- Si dangling bond backed by three C near the nitrided SiO2/4H-SiC interface on the polar faces, 0.7 Å into the 4H-SiC from interface 1, the Si face, (0001), of 4H-SiC against nitrided SiO2, total charge +1, reaction: Si-H → bare Si + H on a nearby anion: DFT-r2SCAN (remark: one path at one site in one model; the same calculation in HSE06 missed its lab check) energy of the transition state relative to the neutral passivated site alone and a hole at the valence edge of 4H-SiC 1.65 eV, energy of the final state relative to the neutral passivated site alone and a hole at the valence edge of 4H-SiC 0.83 eV